Simulation summary

r²SCAN+rVV10 run on Al0.75Sc0.25N in the flat-layer P6_3/mmc-type hexagonal structure (planarity imposed), 12.5% of cation sites occupied by Gd, fully relaxed Al30Sc12Gd6N48 supercell, one special quasi-random structure finished: mean qB(Al) = 2.50 e, mean qB(Gd) = 1.85 e, mean qB(Sc) = 1.88 e, mean qB(N) = -2.26 e
r²SCAN+rVV10 run on Li-Hf co-doped wurtzite AlN with 8.33% Li and 16.7% Hf on the cation sites, fully relaxed Al36Hf8Li4N48 supercell, one special quasi-random structure finished: mean qB(Al) = 2.50 e, mean qB(Hf) = 2.33 e, mean qB(Li) = 0.88 e, mean qB(N) = -2.33 e
r²SCAN+rVV10 run on La-doped wurtzite Al0.67Sc0.33N with La on 8.33% of cation sites, (0001) film, in-plane biaxial strain 0%, a single quasi-random Al28Sc16La4N48 configuration finished: mean qB(Al) = 2.49 e, mean qB(Sc) = 1.87 e, mean qB(La) = 1.79 e, mean qB(N) = -2.22 e
r²SCAN+rVV10 run on cubic rocksalt (B1) Al0.67Sc0.33N with 12.5% indium substitution on the cation sublattice, fully relaxed Al26Sc16In6N48 supercell, one special quasi-random structure finished: mean qB(Al) = 2.52 e, mean qB(Sc) = 1.90 e, mean qB(In) = 1.66 e, mean qB(N) = -2.21 e
r²SCAN+rVV10 run on rock salt AlN with Er on 4.17% of the cation sites, stress-free, one quasi-random Al46Er2N48 cell finished: mean qB(Al) = 2.54 e, mean qB(Er) = 1.90 e, mean qB(N) = -2.51 e
r²SCAN+rVV10 run on hexagonal wurtzite Al0.67Sc0.33N having Mg on 18.8% of its cation sites and compensating vacancies on 6.25% of its N sites, fully relaxed Al23Sc16Mg9N45 supercell, one special quasi-random structure finished: mean qB(Al) = 2.48 e, mean qB(Sc) = 1.88 e, mean qB(Mg) = 1.68 e, mean qB(N) = -2.27 e
r²SCAN+rVV10 run on Y-doped wurtzite Al0.75Sc0.25N with Y on 16.7% of cation sites, (0001) film, in-plane biaxial strain +2%, a single quasi-random Al28Sc12Y8N48 configuration finished: mean qB(Al) = 2.48 e, mean qB(Y) = 1.98 e, mean qB(Sc) = 1.89 e, mean qB(N) = -2.25 e
r²SCAN+rVV10 run on rock salt Al0.67Sc0.33N with P on 8.33% of the anion sites, fully relaxed Al32Sc16P4N44 supercell, one special quasi-random structure finished: mean qB(Al) = 2.50 e, mean qB(Sc) = 1.88 e, mean qB(P) = -2.15 e, mean qB(N) = -2.31 e
r²SCAN+rVV10 run on planar-constrained layered hexagonal phase of Al0.67Sc0.33N with 4.17% of the cations replaced by Ca and 4.17% of the anions by O, fully relaxed Al30Sc16Ca2N46O2 supercell, one special quasi-random structure finished: mean qB(Al) = 2.51 e, mean qB(Sc) = 1.89 e, mean qB(Ca) = 1.42 e, mean qB(N) = -2.29 e, mean qB(O) = -1.55 e
r²SCAN+rVV10 run on layered hexagonal (held flat) Al0.67Sc0.33N with B on 12.5% of the cation sites, stress-free, one quasi-random Al26Sc16B6N48 cell finished: mean qB(Al) = 2.51 e, mean qB(Sc) = 1.88 e, mean qB(B) = 2.21 e, mean qB(N) = -2.26 e
r²SCAN+rVV10 run on layered hexagonal (held flat) Al0.75Sc0.25N with Ga on 16.7% of the cation sites, clamped to the wurtzite phase's (0001) plane at 0% biaxial strain, one quasi-random Al28Sc12Ga8N48 cell finished: mean qB(Al) = 2.52 e, mean qB(Ga) = 1.71 e, mean qB(Sc) = 1.86 e, mean qB(N) = -2.22 e
r²SCAN+rVV10 run on La-doped wurtzite Al0.67Sc0.33N with La on 16.7% of cation sites, fully relaxed Al24Sc16La8N48 supercell, one special quasi-random structure finished: mean qB(Al) = 2.48 e, mean qB(Sc) = 1.87 e, mean qB(La) = 1.81 e, mean qB(N) = -2.16 e
r²SCAN+rVV10 run on zinc blende AlN with Zn on 33.3% of the cation sites and Ta on 16.7% of the cation sites, stress-free, one quasi-random Al24Zn16Ta8N48 cell finished: mean qB(Al) = 2.49 e, mean qB(Ta) = 2.45 e, mean qB(Zn) = 1.09 e, mean qB(N) = -2.02 e
r²SCAN+rVV10 run on wz-AlN alloyed with P at an anion fraction of 8.33%, no external stress, supercell composition Al48P4N44 finished: mean qB(Al) = 2.48 e, mean qB(N) = -2.49 e, mean qB(P) = -2.37 e
r²SCAN+rVV10 run on AlN in the flat-layer P6_3/mmc-type hexagonal structure (planarity imposed), 45.8% of cation sites occupied by Sc, fully relaxed Al26Sc22N48 supercell, one special quasi-random structure finished: mean qB(Al) = 2.51 e, mean qB(Sc) = 1.88 e, mean qB(N) = -2.22 e
r²SCAN+rVV10 run on polar orthorhombic (Pca21) Hf0.5Zr0.5O2 with Al on 6.25% of the cation sites and compensating vacancies on 1.56% of the O sites, (111) film at -1% biaxial strain, one quasi-random Hf15Zr15Al2O63 cell finished: mean qB(Al) = 2.59 e, mean qB(Hf) = 2.73 e, mean qB(Zr) = 2.68 e, mean qB(O) = -1.37 e
r²SCAN+rVV10 run on Ga-doped wurtzite Al0.75Sc0.25N with Ga on 8.33% of cation sites, (0001) film, in-plane biaxial strain +1%, a single quasi-random Al32Sc12Ga4N48 configuration finished: mean qB(Al) = 2.49 e, mean qB(Ga) = 1.64 e, mean qB(Sc) = 1.89 e, mean qB(N) = -2.27 e
r²SCAN+rVV10 run on rock salt Al0.75Sc0.25N with O on 6.25% of the anion sites and compensating vacancies on 2.08% of the cation sites, stress-free, one quasi-random Al35Sc12N45O3 cell finished: mean qB(Al) = 2.53 e, mean qB(Sc) = 1.91 e, mean qB(N) = -2.37 e, mean qB(O) = -1.58 e
r²SCAN+rVV10 run on Gd-doped wurtzite AlN with Gd on 8.33% of cation sites, (0001) film, in-plane biaxial strain -1%, a single quasi-random Al44Gd4N48 configuration finished: mean qB(Al) = 2.50 e, mean qB(Gd) = 1.86 e, mean qB(N) = -2.44 e
r²SCAN+rVV10 run on hexagonal Al0.75Sc0.25N (layered, basal planes fixed flat) with 6.25% Zn cation-site occupancy and a compensating N-site vacancy fraction of 2.08%, fully relaxed Al33Sc12Zn3N47 supercell, one special quasi-random structure finished: mean qB(Al) = 2.51 e, mean qB(Sc) = 1.88 e, mean qB(Zn) = 1.07 e, mean qB(N) = -2.31 e
r²SCAN+rVV10 run on layered hexagonal (held flat) AlN with Mg on 25% of the cation sites and Ta on 12.5% of the cation sites, clamped to the wurtzite phase's (0001) plane at +2% biaxial strain, one quasi-random Al30Mg12Ta6N48 cell finished: mean qB(Al) = 2.52 e, mean qB(Ta) = 2.53 e, mean qB(Mg) = 1.70 e, mean qB(N) = -2.32 e
r²SCAN+rVV10 run on layered hexagonal (held flat) Al0.75Sc0.25N with La on 8.33% of the cation sites, clamped to the wurtzite phase's (0001) plane at -2% biaxial strain, one quasi-random Al32Sc12La4N48 cell finished: mean qB(Al) = 2.49 e, mean qB(La) = 1.73 e, mean qB(Sc) = 1.86 e, mean qB(N) = -2.27 e
r²SCAN+rVV10 run on polar Pca2₁ phase of HfO2 with 6.25 cat.% Al and compensating vacancies on 1.56% of O sites, in-plane cell vectors of the polar phase's (001) plane scaled by -1% biaxial strain, own orientation of lowest energy, one special quasi-random Hf30Al2O63 cell finished: mean qB(Al) = 2.60 e, mean qB(Hf) = 2.73 e, mean qB(O) = -1.38 e
r²SCAN+rVV10 run on Si-doped rocksalt AlN with Si on 18.8% of cation sites and charge-compensating cation vacancies on 6.25%, fully relaxed Al36Si9N48 supercell, one special quasi-random structure finished: mean qB(Al) = 2.54 e, mean qB(Si) = 3.16 e, mean qB(N) = -2.50 e
r²SCAN+rVV10 run on B-Gd co-doped wurtzite AlN with 8.33% B and 8.33% Gd on the cation sites, fully relaxed Al40B4Gd4N48 supercell, one special quasi-random structure finished: mean qB(Al) = 2.49 e, mean qB(B) = 2.20 e, mean qB(Gd) = 1.85 e, mean qB(N) = -2.42 e
r²SCAN+rVV10 run on hexagonal Al0.75Sc0.25N (layered, basal planes fixed flat) with 12.5% Be cation-site occupancy and a compensating N-site vacancy fraction of 4.17%, fully relaxed Al30Sc12Be6N46 supercell, one special quasi-random structure finished: mean qB(Al) = 2.51 e, mean qB(Be) = 1.73 e, mean qB(Sc) = 1.87 e, mean qB(N) = -2.35 e
r²SCAN+rVV10 run on Ca-Zr co-doped wurtzite AlN with 16.7% Ca and 16.7% Zr on the cation sites, (0001) film, in-plane biaxial strain -1%, a single quasi-random Al32Ca8Zr8N48 configuration finished: mean qB(Al) = 2.49 e, mean qB(Ca) = 1.43 e, mean qB(Zr) = 2.26 e, mean qB(N) = -2.27 e
r²SCAN+rVV10 run on zinc blende Al0.75Sc0.25N with Y on 8.33% of the cation sites, stress-free, one quasi-random Al32Sc12Y4N48 cell finished: mean qB(Al) = 2.48 e, mean qB(Sc) = 1.86 e, mean qB(Y) = 1.95 e, mean qB(N) = -2.28 e
r²SCAN+rVV10 run on wurtzite-phase Al0.83Sc0.17N in which 4.17% vacancies on the cation sublattice are compensated by 4.17% vacancies on the nitrogen sublattice, fully relaxed Al38Sc8N46 supercell, one special quasi-random structure finished: mean qB(Al) = 2.49 e, mean qB(Sc) = 1.88 e, mean qB(N) = -2.38 e
r²SCAN+rVV10 run on sphalerite-type Al0.75Sc0.25N with B occupying 8.33% of the cation sublattice, fully relaxed Al32Sc12B4N48 supercell, one special quasi-random structure finished: mean qB(Al) = 2.48 e, mean qB(Sc) = 1.87 e, mean qB(B) = 2.22 e, mean qB(N) = -2.31 e
r²SCAN+rVV10 run on sphalerite-type AlN with Ga occupying 50% of the cation sublattice, fully relaxed Al24Ga24N48 supercell, one special quasi-random structure finished: mean qB(Al) = 2.49 e, mean qB(Ga) = 1.64 e, mean qB(N) = -2.07 e
r²SCAN+rVV10 run on w-AlN:In with In at 25% of cation sites, located in every other (0001) cation plane, no external stress, supercell composition Al36In12N48 finished: mean qB(Al) = 2.49 e, mean qB(In) = 1.55 e, mean qB(N) = -2.26 e